r²SCAN gives ordered Ge₀.₅Si₀.₅O₂ [Fdd2, no. 43] (uniaxial [001] strain of -1.5%) an a-axis length of 4.896 Å, a b-axis length of 9.823 Å, a length of lattice vector c of 14.94 Å, a mass density of 3.046 g/cm³, a mean distance to the closest neighbouring atom of 1.628 Å and a minimum first-shell distance around Si of 1.600 Å. r²SCAN gives Y₅Ti₃N₈ [R3̄m, no. 166] (uniaxial [11̄00] strain of +1.6%) an a-axis length of 6.614 Å, a length of lattice vector c of 16.07 Å, a mass density of 5.783 g/cm³, a mean distance to the closest neighbouring atom of 2.265 Å, a minimum first-shell distance around Y of 2.320 Å and a longest center-to-vertex distance in the Y coordination polyhedron of 2.441 Å.